{"compound": "am-Ga2O3", "system": "Ga atom (bonded to 4 O; 3.47 Å from the defect) at interstitial H (charge +1; as a hydroxyl; nearest metals Ga at 2.3 Å, Ga at 2.6 Å, Ga at 2.7 Å, Ga at 2.8 Å and Ga at 2.9 Å)", "method": "LAK on r2SCAN geometries", "remark": "such values missed their lab check; a learned potential made the glass; includes a lasting rearrangement of the glass", "quadrupole coupling C_Q of ⁷¹Ga [MHz]": -17.4}
{"compound": "a-In–Ga–Zn–O with cation ratio In:Ga:Zn = 2:2:1", "system": "Ga atom (bonded to 5 O; 2.74 Å from the defect) at interstitial H (charge -1; as H on metal; nearest metals Ga at 1.6 Å, In at 1.9 Å, Ga at 2.7 Å, Zn at 3.1 Å and Ga at 3.2 Å)", "method": "DFT (r2SCAN)", "remark": "such values missed their lab check; a learned potential made the glass; usually not the lowest form at this charge", "quadrupole coupling C_Q of ⁷¹Ga [MHz]": -16.9, "field-gradient asymmetry η": 0.59}
{"compound": "amorphous In-Ga-Zn oxide (In:Ga:Zn = 1:3:2)", "system": "Ga atom (bonded to 5 O at 1.88 to 1.97 Å), defect-free, quenched sample 5", "method": "DFT (r2SCAN)", "remark": "such values missed their lab check; a learned potential made the glass", "quadrupole coupling C_Q of ⁷¹Ga [MHz]": 11.3, "field-gradient asymmetry η": 0.25}
{"compound": "amorphous InGaZnO4 (cooled at 3 K/ps)", "system": "Ga atom (bonded to 4 O; 3.78 Å from the defect) at interstitial H (charge -1; as H on metal; nearest metals Zn at 1.6 Å, In at 1.8 Å, In at 3.4 Å, In at 3.4 Å and Zn at 3.4 Å)", "method": "DFT (r2SCAN)", "remark": "such values missed their lab check; a learned potential made the glass; usually not the lowest form at this charge; includes a lasting rearrangement of the glass", "quadrupole coupling C_Q of ⁷¹Ga [MHz]": 8.4, "field-gradient asymmetry η": 0.50}
{"compound": "a-InGaO (In:Ga = 1:5)", "system": "Ga atom (with a share of the trapped electrons; neighbours O at 1.85, 1.90, 2.04 and 2.31 Å; nearest metal Ga at 2.46 Å; 1.59 Å from the defect) at an O vacancy (charge 0; the missing O was bonded to 3 Ga; nearest metals Ga at 1.5 Å, Ga at 1.6 Å, Ga at 2.2 Å, Ga at 3.5 Å and Ga at 3.9 Å)", "method": "LAK on r2SCAN geometries", "remark": "such values missed their lab check; a learned potential made the glass", "quadrupole coupling C_Q of ⁷¹Ga [MHz]": -26.2, "field-gradient asymmetry η": 0.86}
{"compound": "amorphous In-Ga-Zn oxide (In:Ga:Zn = 10:1:1)", "system": "Ga atom (bonded to 5 O; to 4 O without the defect; 3.84 Å from the defect) at interstitial H (charge -1; as H on metal; nearest metals In at 1.8 Å, In at 2.1 Å, In at 2.8 Å, In at 2.8 Å and In at 2.8 Å)", "method": "LAK on r2SCAN geometries", "remark": "such values missed their lab check; a learned potential made the glass; usually not the lowest form at this charge", "quadrupole coupling C_Q of ⁷¹Ga [MHz]": -13.2}
{"compound": "a-In–Ga–Zn–O with cation ratio In:Ga:Zn = 1:2:1", "system": "Ga atom (bonded to 5 O; 3.77 Å from the defect) at an O vacancy (charge 0; the missing O was bonded to 1 In, 2 Ga and 1 Zn; nearest metals Ga at 1.6 Å, In at 1.7 Å, Ga at 2.5 Å, Zn at 2.6 Å and In at 3.8 Å)", "method": "HSE06 on r2SCAN geometries", "remark": "such values missed their lab check; a learned potential made the glass", "quadrupole coupling C_Q of ⁷¹Ga [MHz]": -14.2}
{"compound": "a-In–Ga–Zn–O with cation ratio In:Ga:Zn = 1:1:2", "system": "Ga atom (bonded to 4 O at 1.81 to 1.92 Å), defect-free, quenched sample 4", "method": "HSE06 on r2SCAN geometries", "remark": "such values missed their lab check; a learned potential made the glass", "quadrupole coupling C_Q of ⁷¹Ga [MHz]": 27.7}